Calculated properties

[GGA-PBEsol] SnSi2O6 in C222: harmonic mean of the directional hole effective masses = 1.962 m₀
[BLYP] Re2AuNaO8 in I-4 (remark: doubtful): harmonic mean of the directional hole effective masses = 3.182 m₀